Simulation summary

Q: What does PBEsol give for a single Mn adatom at an A step (with a square microfacet) of Au(111) (remark: the same calculation in r2SCAN+rVV10 missed its lab check on barriers)?
A: The Ed on the upper terrace (hop mechanism) is 0.091 eV, the edge-diffusion activation barrier at the lower step edge (hop mechanism) is 0.573 eV, the barrier for adatom descent by rolling over the step edge, from the upper-edge site is 0.402 eV, the Ehrlich–Schwoebel barrier for hopping (step-descent saddle energy minus terrace saddle energy) is 0.296 eV, the push-out barrier for step descent, from the upper edge is 0.051 eV and the ES barrier for descent by exchange, E_saddle(step) − E_saddle(terrace) is -0.055 eV.

Q: What does LAK on r2SCAN geometries give for an O atom (bonded to 3 In; 2.68 Å from the defect) at interstitial H (charge -1; as H on metal; nearest metals In at 1.8 Å, In at 1.9 Å, In at 2.1 Å, Zn at 3.1 Å and In at 3.4 Å) in amorphous InZnO_x (In/Zn = 5/1) (remark: such values missed their lab check; a learned potential made the glass; the structure isn't a minimum in HSE06; usually not the lowest form at this charge)?
A: The ¹⁷O quadrupolar coupling constant C_Q is 4.90 MHz.

Task: estimate the optB88-vdW//rev-vdW-DF2 result for the reaction SiH3Cl* → SiH3* + Cl* on Si-terminated NiSi2(111) precovered with 1.7 PF3 per nm² (1.15 nm² cell) (remark: not checked against measurements; an adsorbed state may be short-lived).
Answer: reaction energy with each species adsorbed separately -1.02 eV

Task: estimate the B3LYP-D4/C-PCM with no outer waters result for aqueous [Cu(C3H4N2)2(OH)(H2O)2]⁺ (square pyramidal, doublet, ligand bound by 2 ring N, protonated at ring N ×2; ligand, in any protonation state: imidazole).
Answer: highest harmonic frequency 3845 cm-1